clean amorphous InGaZnO₄, In atom (bonded to 3 C, and to O of the surface) of intact adsorbed InEt3, coverage 0.86 per nm²; r2SCAN ΔSCF on r2SCAN+rVV10 geometries (remark: its lab check passed, but had no case like this; one small patch, and a learned potential made the glass; its calibration, in a metal, may not carry over; at best metastable, as a reacted form is lower); In 3d5/2 binding energy (referenced to the vacuum level of the adsorbate-free surface, calibrated to one measured line): 449.53 eV